formula  functional  remark  eWF [eV]
ZrO2 covered by PbTc  DFT-r2SCAN  a learned potential made the glass; this method failed a lab check: effective work function on HfO₂  4.07